DFT results

cubic carbon (space group #227), Ag on a lattice site, charge +1, spin 1, about C3v symmetry, nucleus: Ag with 12 C at 1.89 to 2.59 Å, part of the defect, 1.89 Å from the atom with the most spin by r2SCAN on HSE06 geometries (remark: transition-metal guests' couplings missed their lab check; the orbital term is left out, and may be large) => axial component b of the ¹⁰⁷Ag hyperfine tensor (A_∥ = A_iso + 2b) 20.9 MHz
alpha-quartz silica (space group #154), substitutional Ag impurity at the Si site, charge +1, spin 1, about C1 symmetry, nucleus: Ag with 4 O at 1.89 to 2.23 Å, part of the defect, 2.23 Å from the atom with the most spin by r2SCAN on HSE06 geometries (remark: transition-metal guests' couplings missed their lab check; a lower, rearranged state exists; may be spin-contaminated; the orbital term is left out, and may be large) => axial component b of the ¹⁰⁷Ag hyperfine tensor (A_∥ = A_iso + 2b) 4.61 MHz